| crystal | system | theory | remark | E_seg,min (from a bulk Rh substitutional site, negative if bound) [eV] |
|---|---|---|---|---|
| nickel solute at the Σ7 CSL symmetric tilt boundary (321)[-111] in fcc rhodium | Γ = 1/0.81 atoms/nm² | DFT-PBEsol | the same calculation in r2SCAN missed its lab check | -0.33 |